Calculated properties

* PtTe (space group R-3m), Zr substituting for Pt, 1 in 14: r²SCAN (remark: doubtful: it includes the strain energy of another functional's geometry) substitution energy -1.0 eV